{"formula": "amorphous indium gallium zinc oxide with an atomic ratio of In:Ga:Zn = 1:2:1", "case": "In atom (bonded to 5 O at 2.06 to 2.19 Å), quenched sample no. 8, free of defects", "xc": "LAK on r2SCAN geometries", "remark": "such values missed their lab check, which had only other elements; a learned potential made the glass", "¹¹⁵In NMR quadrupolar coupling parameter C_Q [MHz]": 77}
{"formula": "2H-molybdenum ditelluride", "sg": "P6₃/mmc", "case": "interstitial H (Hᵢ)", "xc": "HSE", "nearest-neighbour distance d_NN of H (neighbour: Mo), charge +1 [Å]": 1.99, "nearest-neighbour distance d_NN of H (neighbour: Mo), charge 0 [Å]": 1.88}
{"formula": "wurtzite aluminum nitride", "case": "complex of an Y-for-Al substitution and a B-for-Al substitution (YAl–BAl), charge +1, spin 1/2, about Cs symmetry, nucleus: Y with 5 N at 2.15 to 2.96 Å, part of the defect, 2.96 Å from the atom with the most spin", "xc": "HSE", "remark": "the isotropic part lacks core polarization", "isotropic hyperfine constant a of yttrium-89 [MHz]": 1.21, "A_dip(⁸⁹Y) (A∥ = A_iso + 2A_dip) [MHz]": -0.47}
{"formula": "a single Au adatom on monolayer 1T-PtS2", "xc": "transition-state theory on PBEsol with r2SCAN+rVV10's prefactor", "remark": "the same calculation in r2SCAN+rVV10 missed its lab check on barriers", "site-to-site jump frequency per path along the easiest direction at 25 °C [s⁻¹]": 4.6e+07, "site-to-site jump frequency per path along the easiest direction at 100 °C [s⁻¹]": 3.3e+08, "site-to-site jump frequency per path along the easiest direction at 250 °C [s⁻¹]": 3.1e+09, "site-to-site jump frequency per path along the easiest direction at 400 °C [s⁻¹]": 1.1e+10}
{"formula": "Hf₀.₅Zr₀.₅O₂ (orthorhombic, (100) orientation) on SiO₂ (amorphous)", "case": "O atom (bonded to 2 Si at 1.69 to 1.74 Å, 1 Hf at 2.58 Å and 1 Zr at 2.61 Å; 3.3 Å from the defect's centre; 0.3 Å into the amorphous SiO2 from the interface) at an O vacancy with added Cl (charge +3; 0.5 Å into the amorphous SiO2 from the interface) in a stack", "xc": "r2SCAN ΔSCF on HSE06 geometries", "remark": "atoms' shifts narrowly missed their lab check; one small model of the interface; the alloy is an ordered stand-in", "ΔE_B(O 1s) relative to the same atom in the defect-free system [eV]": 0.58}
{"formula": "H-terminated Si(110) (one H per surface Si atom)", "case": "etch step H2O2(g) → H2O (near the surface, with no covalent bond to it) + O (on the site's own Si and its neighbour Si), with the surface's Si-Si (the named bond) parted (the first reaction of H2O2 near the Si-Si chain bond of (*Si)(*SiH)Si(OH)2; once the site has reacted with 1 H2O), 1.25 nm² slab model", "xc": "HSE06-D3(BJ)//r2SCAN+rVV10 with a CCSD(T) cluster correction", "remark": "not checked against measurements", "reactant adsorption energy (negative if bound) [eV]": -0.52, "energy of reaction (infinitely separated reactants to product) [eV]": -5.75}
{"formula": "zinc-blende GaAs", "sg": "F-43m", "case": "N on As's site next to Si on Ga's site, charge 0, spin 1/2, about Cs symmetry, nucleus: Ga with 1 N at 2.16 Å and 3 As at 2.50 to 2.51 Å, 3.34 Å from the atom with the most spin, mean of 2 alike", "xc": "r2SCAN on HSE06 geometries", "remark": "this charge is never the stable one; probably depends on the cell's size", "net spin within the atom's Voronoi cell [electrons]": 0.067}
{"formula": "O-site F in amorphous Ga-Zn mixed oxide ([Ga]:[Zn] = 1:5)", "case": "O site, first coordination shell in the undefected structure: 2 Ga (1.80, 1.82 Å) + 1 Zn (1.96 Å)", "xc": "DD-PBE0", "remark": "a learned potential made the glass; not checked against measurements; one site in one model; includes a lasting rearrangement of the glass", "Fermi level, counted upwards from the conduction band minimum, at which the ion takes two electrons and parts into a neutral O vacancy and a distant ion (charge +1) [eV]": -0.07}
{"formula": "amorphous indium gallium zinc oxide with an atomic ratio of In:Ga:Zn = 10:1:1", "case": "O atom (bonded to 3 In; 3.60 Å from the defect) at an O vacancy holding one H (charge +1; as H on metal; the missing O was bonded to 1 In, 1 Ga and 1 Zn; nearest metals Ga at 1.8 Å, Zn at 2.0 Å, In at 2.2 Å, In at 3.3 Å and In at 3.7 Å)", "xc": "HSE06 on r2SCAN geometries", "remark": "such values missed their lab check; a learned potential made the glass; the structure isn't a minimum in HSE06; the sign means little, as η is near 1", "¹⁷O QCC (C_Q) [MHz]": 4.70}
{"formula": "hydroxylated wurtzite ZnO(0001) with a bridging OH density of 5.6 × 10¹⁴ cm⁻²", "case": "N atom (in C4H13N2OSn; bonded to 2 C and Sn) of the adsorbed product of the step O-Sn(NMe2)3* + H2O → O-Sn(NMe2)2(OH)* + HNMe2 (earlier: Sn(NMe2)4 binds at O-H and loses NMe2 as HNMe2), adsorbed at an areal density of 0.92/nm²", "xc": "r2SCAN ΔSCF on r2SCAN+rVV10 geometries", "remark": "not checked against measurements; the slab has an unscreened polarization field; the product may have lower forms", "XPS chemical shift of N 1s relative to nitrogen bonded to 2 C and Sn in gaseous tetrakis(dimethylamino)tin [eV]": -2.30, "ΔBE_initial(N 1s) vs. N bonded to 2 C and Sn in Sn(NMe2)4(g) [eV]": -1.42, "final-state (screening) part of the N 1s shift relative to N bonded to 2 C and Sn in gaseous Sn(NMe2)4 [eV]": -0.88}
{"formula": "titanium adatom on platinum (100)", "xc": "transition-state theory on r2SCAN+rVV10", "remark": "this method missed its lab check on barriers; the adatom is metastable, as it's lower once it enters or rearranges the surface", "site-to-site jump frequency per path along the easiest direction at 25 °C [s⁻¹]": 1.6e-12, "site-to-site jump frequency per path along the easiest direction at 100 °C [s⁻¹]": 1.3e-07, "site-to-site jump frequency per path along the easiest direction at 250 °C [s⁻¹]": 0.050, "site-to-site jump frequency per path along the easiest direction at 400 °C [s⁻¹]": 62}
{"formula": "amorphous indium-gallium oxide (1:5 In:Ga)", "case": "Ga atom (bonded to 4 O; 3.95 Å from the defect) at an O vacancy (charge 0; the missing O was bonded to 1 In and 2 Ga; nearest metals Ga at 1.3 Å, Ga at 1.4 Å, In at 2.6 Å, Ga at 3.3 Å and In at 3.7 Å)", "xc": "r²SCAN", "remark": "not checked against measurements; a learned potential made the glass; with the core hole its sign may differ", "initial-state chemical shift of the Ga 1s binding energy from its mean in the defect-free film [eV]": 0.21, "initial-state ΔBE(Ga 1s) vs. the same atom without the defect [eV]": 0.04}